Simulation summary

According to LAK on r2SCAN geometries, InAlP2 (P-4m2) with a substitutional Si concentration of 6.8×10²⁰/cm³ (6.25% of Al lattice sites) (long-range-ordered alloy, regularly spaced neutral dopants, constrained to the pristine r2SCAN cell, no SO coupling) (remark: the same calculation in HSE06 missed its lab check; the sampled k-points may miss some valleys) has an EF relative to the VB edge of 2.480 eV, an optical effective mass of the conduction electrons of 0.545 m0 and a Drude plasma frequency of 1.31 eV.
According to TASK on r2SCAN geometries, wurtzite CdSe (P63mc) with I on 2.78% of the Se sites (4.9×10²⁰ cm⁻³) (periodic array of neutral dopants, at the undoped r2SCAN+rVV10 lattice, no spin-orbit coupling) (remark: the same calculation in HSE06 missed its lab check) has an EF relative to the VB edge of 3.014 eV, a blue shift of the absorption edge of 1.077 eV, an optical effective mass of the conduction electrons of 0.342 m0 and a Drude plasma frequency of 1.40 eV.
According to TASK on r2SCAN geometries, F_O-doped cubic SrTiO3 (Pm-3m) at 2.08% O-site occupancy (1.0×10^21 cm^-3) (neutral dopants in a periodic supercell, undoped r2SCAN lattice parameters, without SOC) (remark: the same calculation in HSE06 missed its lab check; forms that distort the whole host were lower) has an EF relative to the VB edge of 2.994 eV, an optical effective mass of the conduction electrons of 0.781 m0 and a Drude plasma frequency of 1.36 eV.
According to LAK on r2SCAN geometries, Cl_S-doped cubic ZnS (F-43m) at 1.56% S-site occupancy (4.0×10^20 cm^-3) (neutral dopants in a periodic supercell, undoped r2SCAN lattice parameters, without SOC) (remark: the same calculation in HSE06 missed its lab check) has an EF relative to the VB edge of 3.811 eV, a blue shift of the absorption edge of 0.682 eV, an optical effective mass of the conduction electrons of 0.389 m0 and a Drude plasma frequency of 1.19 eV.
At the DFT (r2SCAN) level, AlSb (F-43m) with Se on 6.25% of the Sb sites (1.1×10²¹ cm⁻³) (periodic array of neutral dopants, at the undoped r2SCAN+rVV10 lattice, no spin-orbit coupling) (remark: the same calculation in HSE06 missed its lab check; the sampled k-points may miss some valleys) shows an EF relative to the VB edge of 1.668 eV.
At the DFT (r2SCAN) level, In2O3 (Ia-3) with Ge on 1.56% of the In sites (4.8×10²⁰ cm⁻³) (periodic array of neutral dopants, site beside 6 O, at the undoped r2SCAN lattice, site symmetry -3, no spin-orbit coupling) (remark: the same calculation in HSE06 missed its lab check; another form is close in energy, and other methods may prefer it) shows an EF relative to the VB edge of 2.441 eV, a blue shift of the absorption edge of 0.803 eV, an optical effective mass of the conduction electrons of 0.329 m0 and a Drude plasma frequency of 1.41 eV.
At the DFT (r2SCAN) level, heavily Nb-doped α-Ga2O3 (R-3c), [Nb] = 6.5×10²⁰ cm⁻³ (1.56% of Ga sites) (neutral dopants in a periodic supercell, undoped r2SCAN lattice parameters, without SOC) (remark: the same calculation in HSE06 missed its lab check; dopant states pin the Fermi level, so the carrier count is an estimate) shows an EF relative to the VB edge of 3.949 eV.